r2SCAN run on SmRuGe (samarium ruthenium germanide) in I4/mmm finished: G = 50 GPa, Young's modulus = 127 GPa
r2SCAN run on MoCr2 in Fd-3m finished: mass density = 8.57 g/cm³, decomposition energy (negative if stable) = 305 meV/atom, cohesive energy = 3.90 eV per atom, D(EF) = 1.38 per eV per atom
r2SCAN run on W5ReC6 (tungsten rhenium carbide) in P-62m, V_{C}⁰ defect, in the carbon-rich limit finished: formation energy E_f = 3.2 eV
r2SCAN run on Gd2GaHf3N3 (gadolinium gallium hafnium nitride) in C2/m, (100) surface finished: γ_surf = 2.0 J/m^2